| Crystal | Space group | Method | Largest sphere-integrated spin magnetisation [Bohr magnetons] |
|---|---|---|---|
| Fe2GeI8 | C2/m | r2SCAN+U+rVV10 | 3.79 |